r2SCAN predicts that As$_4$Ge$_2$K$_3$Rb (space group No. 8) (-2% [100] uniaxial strain) has a minimum optical phonon frequency ω$_{min}$ at the Γ point (imaginary modes negative) of 58.93 cm^-1.
PET-MAD-S 1.6 (machine-learned potential) gives CuInZnZr (space group No. 216) a minimum optical phonon frequency ω$_{min}$ at the Γ point (imaginary modes negative) of 133.2 cm^-1.
PET-OMAD-S (machine-learned potential) gives rock-salt cadmium(II) oxide (+0.8% isotropic strain within the (001) plane) a minimum optical phonon frequency ω$_{min}$ at the Γ point (imaginary modes negative) of 240.9 cm^-1.
PBEsol gives IrNaS$_2$ (space group No. 160) a minimum optical phonon frequency ω$_{min}$ at the Γ point (imaginary modes negative) of 106.3 cm^-1.
PBEsol gives Ti2TaW5 (space group C2/m) (+4.5% biaxial strain in the (001) plane, other dimensions held) a minimum optical phonon frequency ω$_{min}$ at the Γ point (imaginary modes negative) of 109.3 cm^-1.
PET-OMAD-S (machine-learned potential) predicts that γ-CuTi (space group No. 129) has a minimum optical phonon frequency ω$_{min}$ at the Γ point (imaginary modes negative) of 175.9 cm^-1.
r2SCAN predicts that Hf2RhNi (space group P4/mmm) has a minimum optical phonon frequency ω$_{min}$ at the Γ point (imaginary modes negative) of 76.48 cm^-1.
HISS gives Al$_3$As$_2$BN$_2$ (space group No. 156) a minimum optical phonon frequency ω$_{min}$ at the Γ point (imaginary modes negative) of -348.6 cm^-1.
optB88-vdW gives cubic magnesium peroxide (-1.5% isotropic strain within the (001) plane) a minimum optical phonon frequency ω$_{min}$ at the Γ point (imaginary modes negative) of 218.3 cm^-1.
SevenNet-0 (machine-learned potential) predicts that AsPdSb (space group No. 31) (under biaxial strain of +1.6% in the (001) plane, other dimensions fixed) (remark: doubtful: it relaxed to a cell whose proportions differ from the given one's by over 8%) has a minimum optical phonon frequency ω$_{min}$ at the Γ point (imaginary modes negative) of 32.45 cm^-1.
PET-OMAD-S (machine-learned potential) gives In₂AlBi₃ (space group Cm) a minimum optical phonon frequency ω$_{min}$ at the Γ point (imaginary modes negative) of 17.33 cm^-1.
r2SCAN gives La$_3$S$_6$Y (space group No. 156) a minimum optical phonon frequency ω$_{min}$ at the Γ point (imaginary modes negative) of 53.60 cm^-1, a ⟨ε$_∞$⟩ of 6.257, a directionally averaged long-wavelength refractive index of 2.501 and an optical anisotropy Δn (n$_e$ − n$_o$) of -0.040.